Computed values

The reaction Hf-O-H* + TiCl4 → Hf-O-TiCl3* + HCl (next cycle's ligand exchange; following O-H* + HfCl4 → O-HfCl3* + HCl and then O-HfCl3* + H2O → O-HfCl2(OH)* + HCl and then O-HfCl2(OH)* + H2O → O-HfCl(OH)2* + HCl and then O-HfCl(OH)2* + H2O → O-Hf(OH)3* + HCl; the grafted Hf is bonded to one O and one OH of the surface) on hydroxylated α-cristobalite SiO2(101) with 4.9 single silanols per nm² (1.63 nm² cell) was studied in r2SCAN+rVV10 (remark: not checked against measurements), where its E_rxn at the most stable site found (separated products vs. separated reactants) equals -0.46 eV.
Within HSE06-D3(BJ)//r2SCAN+rVV10, the reaction H* + H* → H2(g) (recombinative desorption) at the two atoms of the upper terrace's last dimer (Ge-H and Ge-H) on Si(001)-(2×1)-H surface with SB steps (rebonded) (4.73 nm² cell) (remark: not checked against measurements) is found to have an overall reaction energy, products separated of 1.48 eV, a surface reaction energy excluding product desorption of 1.40 eV and a desorption energy of the gas-phase product of 0.08 eV.
The reaction Mo(CO)6 → Mo(CO)5* + CO* at a full inhibitor layer of aniline (bound by aniline → C6H6N* + ½ H2; 2.0 per nm²), less one molecule per cell, on clean (110) surface of tungsten (1.48 nm² cell) was studied in optB88-vdW//r2SCAN+rVV10 (remark: not checked against measurements; other bonds change too), where its final-state energy with products adsorbed, relative to reactants at infinite separation equals -5.33 eV.
Within r2SCAN+rVV10//rev-vdW-DF2, the reaction Al(Me-amd)(CH3)2* → Al(CH3)2* + Me-amd* on Al/Ni-terminated NiAl(110) (Me-amd: N,N'-dimethylacetamidinate) (remark: this method puts whole depositions too far uphill) is found to have a reaction energy with each species adsorbed separately of 0.17 eV.
the reaction CH3CNH* → CH2CNH* + H* on Rh(111) was studied in rev-vdW-DF2 (remark: not checked against measurements), where its reaction energy with each species adsorbed separately equals 0.15 eV.
The reaction [C4H9O3P]H* + MoO2Cl2 → [C4H9O3P]MoO2Cl* + HCl at a full inhibitor layer of butylphosphonic acid (bound by BuPO3H2 + H* → PC4H10O3* + H2; 5.1 per nm²) on H-capped silicon (100)-(2×1) surface, one H on each atom of the dimers (1.18 nm² cell) was studied in rev-vdW-DF2//r2SCAN+rVV10 (remark: not checked against measurements; a chelated product may be lower), where its reaction energy from the separated reactants to the separated products equals 1.73 eV.
the reaction Nb(CH3NCH2)(N(CH3)2)4* → Nb(N(CH3)2)4* + CH3NCH2* on Si-terminated NbSi2(10-12) was studied in r2SCAN+rVV10//rev-vdW-DF2 (remark: this method puts whole depositions too far uphill), where its reaction energy with each species adsorbed separately equals -1.33 eV.
Within r2SCAN+rVV10//rev-vdW-DF2, the reaction TaNI4* + H* → TaNI3* + HI* on N-terminated ε-TaN(10-11) (remark: this method puts whole depositions too far uphill) is found to have a reaction energy with each species adsorbed separately of 1.35 eV.
the reaction CN* → C* + N* on Si-terminated PtSi(011) (axes b < a < c) was studied in optB88-vdW//rev-vdW-DF2 (remark: not checked against measurements; the surface itself rearranges), where its reaction energy with each species adsorbed separately equals 2.65 eV.
C2H2* dissociation to 2 CH* on the Ni/Si termination of NiSi(111) was studied in r2SCAN+rVV10//rev-vdW-DF2 (remark: not checked against measurements), where its reaction energy with each species adsorbed separately equals 0.15 eV.
Within RPBE//rev-vdW-DF2, the reaction TiBr4* + AlCl2* → AlBrCl2* + TiBr3* on Al-terminated γ-TiAl(110) (remark: this method puts whole depositions too far uphill; may include the slab's own magnetism) is found to have a reaction energy with each species adsorbed separately of 0.05 eV.
The reaction MoCp2H2 → MoH(C5H5)2* + H* (MoCp2H2 = bis(cyclopentadienyl)dihydridomolybdenum) at a full inhibitor layer of acetic acid (bound by AcOH → C2H3O* + O* + ½ H2; 3.9 per nm²), less one molecule per cell, on clean (110) surface of molybdenum (1.54 nm² cell) was studied in r2SCAN+rVV10 (remark: not checked against measurements; the inhibitors move aside, over an unknown barrier), where its final-state energy with products adsorbed, relative to reactants at infinite separation equals -1.19 eV.
Within r2SCAN+rVV10, the reaction Si-C + H2O → Si-OH + H-C of one molecule with one Si-C bond in SiBCN glass (H atomic fraction 8%, model stoichiometry Si28B24N54C8H10) (at one 1.97 Å bond picked for a low product, with the attacked Si bonded to 3 N and 1 C, and the leaving C to 4 Si at angles of 94°, 115° and 116° to the bond) (remark: this method missed its lab check on reaction energies; the glass is a bond-switching model; other bonds change too; this glass's gap and easiest reactions may be those of defects; the molecule splits at another bond first) is found to have a ΔE_rxn (vs. free molecule + empty glass, negative = favourable) of -1.57 eV.
Within rev-vdW-DF2, the decomposition of chemisorbed or physisorbed CH3C(CH3)O to surface-bound CH3C(CH2)O and H on N/Ti-terminated TiN(100) (remark: not checked against measurements) is found to have a reaction energy with each species adsorbed separately of 0.06 eV.
The reaction TiBr4 → TiBr3* + Br* on clean (0001) surface of ruthenium (1.01 nm² cell) was studied in rev-vdW-DF2//r2SCAN+rVV10 (remark: not checked against measurements; other bonds change too), where its final-state energy with products adsorbed, relative to reactants at infinite separation equals -4.02 eV.
Within RPBE//r2SCAN+rVV10, the reaction MeSH → CH3S* + H* (by C-H scission; MeSH = methanethiol) on bare Cu(111) (0.88 nm² cell) (remark: not checked against measurements) is found to have a final-state energy with products adsorbed, relative to reactants at infinite separation of 1.04 eV.
Within r2SCAN+rVV10//rev-vdW-DF2, the step with initial state cyclo[CCH(O)CHCHCHCH]* and final state CHCHCHCHCCHO* on Ir (211) (remark: not checked against measurements) is found to have a reaction energy with each species adsorbed separately of -1.04 eV.
Within rev-vdW-DF2//r2SCAN+rVV10, the reaction [C4H9S]* + HfCl4 → Cl* + [C4H9S]HfCl3 at a full inhibitor layer of butanethiol (bound by BuSH → C4H9S* + ½ H2; 5.4 per nm²), less one molecule per cell, on bare Pt(111) (1.67 nm² cell) (remark: not checked against measurements) is found to have a reaction energy from the separated reactants to the separated products of 0.94 eV.
The reaction Cl* + H* → HCl(g) (recombinative desorption) at two neighbouring atoms of a step's edge (C-Cl and C-H) on H-precovered 4H-SiC(0001) surface with bilayer steps, bare only where the reaction needs open sites (2.62 nm² cell) was studied in RPBE//r2SCAN+rVV10 (remark: not checked against measurements), where its overall reaction energy, products separated equals 2.44 eV.
Within r2SCAN+rVV10//rev-vdW-DF2, the decomposition of chemisorbed or physisorbed CH3CH2CH2 to surface-bound CH3CHCH2 and H on Co/Si-terminated CoSi(100) (remark: not checked against measurements; the slab's lower magnetic state isn't used) is found to have a reaction energy with each species adsorbed separately of 0.20 eV.
The reaction MoCl4* + H2 → MoHCl3* + HCl on hydroxylated monoclinic ZrO2(-111), with 4.5 bridging OH per nm², carrying the product of MoCl5 → MoCl4* + Cl* (1.33 nm² cell) was studied in ωB97M-V//r2SCAN+rVV10 (remark: not checked against measurements; the precursor's own reaction is doubtful; the reference surface relaxed to a lower form), where its final-state energy with products adsorbed, relative to reactants at infinite separation equals 1.62 eV, its reaction energy from the separated reactants to the separated products equals 1.66 eV and its E_des of the gaseous product equals 0.04 eV.
Within RPBE//rev-vdW-DF2, CH3CH(CH2)CH3 transfer from adsorbed Al(CH3CH(CH2)CH3)2Cl to the Al-terminated RuAl(100) surface to leave adsorbed Al(CH3CH(CH2)CH3)Cl (remark: this method puts whole depositions too far uphill) is found to have a reaction energy with each species adsorbed separately of 0.00 eV.
Within optB88-vdW//rev-vdW-DF2, the reaction CpH* → (Cp)* + H* on Si-terminated tetragonal MoSi2(112) (remark: not checked against measurements; the surface itself rearranges) is found to have a reaction energy with each species adsorbed separately of 0.24 eV.
the reaction SiC* → C* + Si* on Si-terminated Mo3Si(110) was studied in r2SCAN+rVV10//rev-vdW-DF2 (remark: not checked against measurements), where its reaction energy with each species adsorbed separately equals 0.49 eV.